Calculated properties

monoclinic SrCu3Ge2 (space group C2/m), (100) face, 14.2 Å thick | BEEF-vdW | density of states within about 0.2 eV of the Fermi level: 0.327 states/eV per atom
Ta5W2 (space group R-3m), (0001) surface, 6.5 Å film | r²SCAN | density of states within about 0.2 eV of the Fermi level: 1.343 states/eV per atom